Calculated properties

Compound; Case; Theory; Remark; Electric quadrupole coupling constant C_Q of the O-17 nucleus [MHz]
amorphous indium-gallium oxide (2:1 In:Ga); O atom (bonded to 3 In and 1 Ga at 1.94 to 2.35 Å), defect-free, melt-quenched sample 7; LAK on r2SCAN geometries; "such values missed their lab check; a learned potential made the glass"; 3.29
amorphous indium-gallium oxide (3:1 In:Ga); "O atom (bonded to 3 In and 1 Ga; 3.71 Å from the defect) at interstitial H (charge -1; as a hydroxyl; nearest metals In at 2.5 Å, In at 2.5 Å, In at 2.6 Å, In at 2.8 Å and In at 3.2 Å)"; HSE06 on r2SCAN geometries; "such values missed their lab check; a learned potential made the glass; metals trap two of the electrons, and in HSE06 such forms are almost never as stable as charge +1; includes a lasting rearrangement of the glass"; 3.65